{"compound": "MgSb2", "space_group": "I4/mcm", "method": "DFT-r2SCAN", "D(E) averaged from about 0.2 eV below to about 0.2 eV above E_F [states/eV per atom]": 0.435}